Crystal & System & Functional & Lattice constant a [Å] & Lattice constant c [Å] & Mean distance from the doped site to its 6 nearest neighbours [Å] & Change in volume per atom [%] \\
\hline
rhombohedral Sb & niobium substitutional, 1/54 substitution & DFT-r2SCAN & 4.338 & 11.40 & 2.891 & -1.775 \\